First-principles data

the gas-phase dissociative ionization e⁻ + CF3C≡CF → C3F3 + F⁺ + 2 e⁻, parent molecule: tetrafluoropropyne by PBE0-D3(BJ)//ωB97X-D3(BJ) => 0 K thermochemical threshold energy 22.12 eV